Simulation summary

When cubic MnMo$_2$Re (F$\bar{4}$3m, no. 216) is calculated with AM05 (remark: not the ground state), the density of states within about 0.2 eV of the Fermi energy is 1.091 states/eV per atom, the Fermi-surface average of v$_F$ is 2.376 10⁵ m/s, the near-E$_F$ spin polarization is 53.55 % and the maximum site-projected spin moment is 2.182 μB.